Simulation summary

Task: estimate the rev-vdW-DF2 result for Ru(Me-amd)(CO) adsorbed on Ru/Si-terminated CsCl-type RuSi(110) (Me-amd: N,N'-dimethylacetamidinate) (remark: this method missed its lab check).
Answer: ΔE$_{form}$, energy zero set by solid Ru and CH$_{4}$, NH$_{3}$, H$_{2}$O and H$_{2}$ gases 5.04 eV

Task: estimate the r²SCAN+rVV10//rev-vdW-DF2 result for SiCl$_{3}$/Ir(111) (remark: the same calculation in rev-vdW-DF2 missed its lab check).
Answer: formation energy taking HCl(g), SiH$_{4}$(g) and H$_{2}$(g) as reference states -4.62 eV